## Pd$_{3}$Ga$_{5}$Si (Imm2)
DFT (r2SCAN) results
mean absorption of a small sphere in water from 700 to 1350 nm: 2.6 μm² per μm³
mean absorption of a small sphere in water from 400 to 700 nm: 19.3 μm² per μm³